DFT results

Crystal	Space group	System	Theory	Remark	Result
In2S4Sc	Imma, orthorhombic	Cu_i^0 defect, cell size N_atoms = 28	PBEsol	-	electronic DOS in a window of about ±0.4 eV centered on the Fermi energy 0.287 states/eV per atom
HfPt4Se9Te	P3m1, trigonal	V_Pt^0 defect (site 4 of 4), cell size N_atoms = 45	r2SCAN	-	electronic DOS in a window of about ±0.4 eV centered on the Fermi energy 0.295 states/eV per atom
purple plague (AuAl2)	Fm-3m	Ga substituting for Al, 1 in 16	PBEsol	-	electronic DOS in a window of about ±0.4 eV centered on the Fermi energy 0.290 states/eV per atom
AgIn2MnTe4	I-42m, tetragonal	-	r2SCAN	-	electronic DOS in a window of about ±0.4 eV centered on the Fermi energy 0.297 states/eV per atom; degree of spin polarisation around E_F -57.41 %; largest local magnetic moment (spin contribution) 4.116 μB
La4Bi3Te	I4/mmm	-	PBEsol	-	electronic DOS in a window of about ±0.4 eV centered on the Fermi energy 0.355 states/eV per atom; shear modulus (VRH average) 29.43 GPa; Young's modulus E in the Hill approximation 75.05 GPa; c11 142.5 GPa; c12 12.32 GPa; c13 12.32 GPa
AsIr4La2P3	P-4m2, tetragonal	Ge_As defect, site fraction 1/4	PBEsol	-	electronic DOS in a window of about ±0.4 eV centered on the Fermi energy 0.463 states/eV per atom
Ga3Ge2IrScY2	Amm2, orthorhombic	-	LDA	-	electronic DOS in a window of about ±0.4 eV centered on the Fermi energy 0.324 states/eV per atom
BaCu2PbTe4	Imma, orthorhombic	-	r2SCAN	-	electronic DOS in a window of about ±0.4 eV centered on the Fermi energy 0.210 states/eV per atom
Ge7Sb	R3m, rhombohedral	-	LDA	doubtful: the k-mesh, or the interpolation on it, may be too coarse	electronic DOS in a window of about ±0.4 eV centered on the Fermi energy 0.545 states/eV per atom
GeMn2Pt	P4/mmm, tetragonal	Si_Ge defect, site fraction 1/8	r²SCAN+rVV10	-	electronic DOS in a window of about ±0.4 eV centered on the Fermi energy 0.529 states/eV per atom; degree of spin polarisation around E_F -0.20 %; total spin magnetic moment of the cell 62.94 μB; largest local magnetic moment (spin contribution) 3.987 μB
ordered Ta2Te2.5Se0.5	Pm, monoclinic	-	PBEsol	-	electronic DOS in a window of about ±0.4 eV centered on the Fermi energy 0.428 states/eV per atom
NbPd12Sn3	P4/mmm, tetragonal	-	HSE06	-	electronic DOS in a window of about ±0.4 eV centered on the Fermi energy 0.264 states/eV per atom
Co5Pd	P-3m1, trigonal	Ag_Pd defect, dopant: Ag, 12.5%	PBEsol	-	electronic DOS in a window of about ±0.4 eV centered on the Fermi energy 0.977 states/eV per atom; degree of spin polarisation around E_F -50.19 %; total spin magnetic moment of the cell 66.86 μB; largest local magnetic moment (spin contribution) 1.805 μB
CuSiY	P4/nmm, tetragonal	V_Si^0 defect, cell size N_atoms = 24	LDA	-	electronic DOS in a window of about ±0.4 eV centered on the Fermi energy 0.484 states/eV per atom
Al2LiSc2	P4/mbm, tetragonal	-	WC	-	electronic DOS in a window of about ±0.4 eV centered on the Fermi energy 0.783 states/eV per atom
C4MoSi3	P1, triclinic	-	HSE06	-	electronic DOS in a window of about ±0.4 eV centered on the Fermi energy 0.162 states/eV per atom
Sc3Ni4P4	C2/m	neutral Ni-on-Sc antisite (6-fold site), 33-atom cell	mBEEF	-	electronic DOS in a window of about ±0.4 eV centered on the Fermi energy 0.397 states/eV per atom
rhombohedral Al8Mn5	-	Ru_Al defect (next to 8 Al and 3 Mn), site fraction 1/16	r2SCAN	-	electronic DOS in a window of about ±0.4 eV centered on the Fermi energy 0.447 states/eV per atom; degree of spin polarisation around E_F -31.92 %; total spin magnetic moment of the cell 30.57 μB; largest local magnetic moment (spin contribution) 3.518 μB
HfN8Nb2Ti5	I4/mmm, tetragonal	-	TASK	-	electronic DOS in a window of about ±0.4 eV centered on the Fermi energy 0.405 states/eV per atom
Sr3Zn2Sn4	C2/m	Sb substituting for Sn (3-fold site), 1 in 12	HSE06	-	electronic DOS in a window of about ±0.4 eV centered on the Fermi energy 0.219 states/eV per atom
CoMg2Zn3	R-3m, rhombohedral	Co_Zn^0 defect, cell size N_atoms = 24	r2SCAN	-	electronic DOS in a window of about ±0.4 eV centered on the Fermi energy 0.528 states/eV per atom; degree of spin polarisation around E_F -26.90 %; total spin magnetic moment of the cell 5.148 μB; largest local magnetic moment (spin contribution) 1.535 μB
HfZr3Sb2P2	P3m1	neutral Hf-on-Sb antisite (next to 3 Hf and 3 Zr), 32-atom cell	rev-vdW-DF2	-	electronic DOS in a window of about ±0.4 eV centered on the Fermi energy 0.480 states/eV per atom
PdCu2In	P4/mmm	neutral Cu vacancy, 32-atom cell	HSE06	-	electronic DOS in a window of about ±0.4 eV centered on the Fermi energy 0.284 states/eV per atom
COTi2	I41/amd, tetragonal	Si_C defect, site fraction 1/8	PBEsol	-	electronic DOS in a window of about ±0.4 eV centered on the Fermi energy 0.402 states/eV per atom
CuTi6Zn	P4/mmm, tetragonal	-	HSE06	-	electronic DOS in a window of about ±0.4 eV centered on the Fermi energy 0.915 states/eV per atom
AlCuY	P31m, trigonal	In_Al defect, site fraction 1/9	optB88-vdW	-	electronic DOS in a window of about ±0.4 eV centered on the Fermi energy 0.588 states/eV per atom
Au3La2Zn6	P31m, trigonal	Au_La^0 defect, cell size N_atoms = 33	r2SCAN	-	electronic DOS in a window of about ±0.4 eV centered on the Fermi energy 0.487 states/eV per atom
C5Ta2Ti8	P-1, triclinic	-	vdW-DF2	-	electronic DOS in a window of about ±0.4 eV centered on the Fermi energy 0.696 states/eV per atom
Ta3TiV8	P3m1, trigonal	-	vdW-DF3-opt2	-	electronic DOS in a window of about ±0.4 eV centered on the Fermi energy 1.216 states/eV per atom
As3Sn3Y10	P-62m, hexagonal	V_As^0 defect, cell size N_atoms = 32	HSE06	-	electronic DOS in a window of about ±0.4 eV centered on the Fermi energy 0.621 states/eV per atom
Ga2S2Se	C2/m, monoclinic	-	rMS-RPBEl	-	electronic DOS in a window of about ±0.4 eV centered on the Fermi energy 0.190 states/eV per atom
Co3GaHf3	Cmcm, orthorhombic	-	HISS	-	electronic DOS in a window of about ±0.4 eV centered on the Fermi energy 0.456 states/eV per atom